Calculations on Tl₂NiGeO₆ (No. 12) with hybrid DFT (HSE06) yield a sizes of the largest moments within atomic spheres (Ni) of 1.72 μB. With DFT (r2SCAN), we obtain for Mg2CoB6 (Pbam) an interband ε2 (3 eV) of 13 and an interband ε2 (5 eV) of 6.4. Calculations on Ni3Pd3Pt (R-3) with DFT (r2SCAN) yield a states at the Fermi level of 0.94 per eV per atom. With r2SCAN+rVV10, we obtain for Sn₄Bi₃ (No. 166) a states at the Fermi level of 0.42 per eV per atom. With DFT (r2SCAN), we obtain for LaMg₂Ru (No. 62) a unscreened plasma energy of free electrons of 2.67 eV, a least unscreened plasma energy over polarisations of 2.46 eV, a lowest plasmon of 10.34 eV, a sunlight absorbed by an opaque piece of 46 %, a daylight through a 10 nm film of 22 % and a width of hyperbolic range of 0.00 eV. With hybrid DFT (HSE06), we obtain for Sn2MoO6 (P321) a theoretical least direct gap of 1.64 eV. With hybrid DFT (HSE06), we obtain for BaSrPuO₆ (No. 149) a theoretical least direct gap of 2.46 eV, a theoretical band gap with spin-orbit coupling of 1.99 eV and a theoretical least direct gap with spin-orbit coupling of 1.99 eV. With r2SCAN+rVV10, we obtain for Y₂C (diyttrium carbide) (No. 164) a reflectance (450 nm) of 30 %, a reflectance (550 nm) of 33 %, a reflectance (633 nm) of 30 % and a reflectance (650 nm) of 31 %. Calculations on Hf₆NiSn₂ (No. 189) with DFT (r2SCAN) yield a unscreened plasma energy of free electrons of 4.12 eV, a least unscreened plasma energy over polarisations of 1.94 eV, a lowest plasmon of 16.92 eV, a sunlight absorbed by an opaque piece of 45 %, a daylight through a 10 nm film of 26 % and a width of hyperbolic range of 0.00 eV. With DFT (r2SCAN), we obtain for SrRu₄Sn₆ (No. 121) a bulk modulus of 118 GPa. Calculations on ScNbAs (No. 62) with DFT (r2SCAN) yield an absorption of a small sphere in water (400 to 700 nm) of 13 μm²/μm³ and an absorption of a small sphere in water (700 to 1350 nm) of 4.5 μm²/μm³. With DFT (r2SCAN), we obtain for Pd₆SbTe₂ (No. 107) a resistivity times mean free path along worst axis of 92.2 ×10⁻¹⁶ Ω m². Calculations on Ni₄ZnSb (No. 12) with DFT (r2SCAN) yield an absorption of a small sphere in water (400 to 700 nm) of 24 μm²/μm³ and an absorption of a small sphere in water (700 to 1350 nm) of 6.1 μm²/μm³. With r2SCAN+rVV10, we obtain for Y6SbAs2Se3 (C2/m) an electrons per atom (filled shells, Y 4d) of 2.1, an electrons per atom (filled shells, Sb 5s) of 1.5, a band centre from the Fermi level (filled shells, Sb 5s) of -10.04 eV, an electrons per atom (filled shells, Sb 5p) of 3.9, a band centre from the Fermi level (filled shells, Sb 5p) of -3.01 eV and an electrons per atom (filled shells, As 4s) of 1.5. With DFT (r2SCAN), we obtain for Ag₂Ru₂O₇ (No. 227) a formation energy of -0.74 eV per atom. Calculations on Hf5PdSn3 (P63/mcm) with DFT (r2SCAN) yield a colour CIELAB (L*) of 75, a colour CIELAB (a*) of 1, a colour CIELAB (b*) of 2 and a colour CIELAB (C*) of 2.